{"formula": "orthorhombic ordered Ge₀.₄Si₀.₆C", "sg": "Imm2, No. 44", "case": "ultrathin sheet, 1 ML", "xc": "rVV10", "remark": "doubtful", "workfunction [eV]": 4.34}
{"formula": "orthorhombic bismuth metasilicate", "sg": "Cmc2₁, No. 36", "xc": "r2SCAN", "E_f [eV per atom]": -2.02}
{"formula": "monoclinic ordered Hf₀.₄Zr₀.₆C", "sg": "C2/m, No. 12", "case": "B substituting for C (BC) (next to 4 Hf and 2 Zr), sublattice concentration 1/15", "xc": "SevenNet-l3i5 (machine-learned potential)", "energy of substitution [eV]": 0.80}
{"formula": "tetragonal Ir₃Ru", "sg": "I4/mmm, No. 139", "case": "Co substituting for Ir (CoIr) (site 2 of 2), sublattice concentration 1/24", "xc": "r2SCAN", "remark": "doubtful", "energy of substitution [eV]": 0.30}